{"compound": "chalcopyrite ZnGeN2", "method": "r²SCAN", "ΔEf [eV per atom]": -0.3}
{"compound": "AgHg2InS4", "space_group": "I-42m", "method": "r2SCAN+rVV10", "ΔEf [eV per atom]": -0.4}
{"compound": "stillwellite-type BaBPO5", "method": "r²SCAN", "ΔEf [eV per atom]": -2.9}
{"compound": "Ag2CdSnSe2S2", "space_group": "C2", "method": "r2SCAN+rVV10", "ΔEf [eV per atom]": -0.4}
{"compound": "YGaTeO6", "space_group": "P-31c", "method": "r²SCAN", "ΔEf [eV per atom]": -2.2}
{"compound": "Mg2VN3", "space_group": "Cmc21", "method": "r²SCAN", "ΔEf [eV per atom]": -1.2}
{"compound": "ZnCrTeO6", "space_group": "P-31c", "method": "r²SCAN", "ΔEf [eV per atom]": -1.5}
{"compound": "Sr3Ca5Te8", "space_group": "R-3m", "method": "r2SCAN+rVV10", "ΔEf [eV per atom]": -2.0}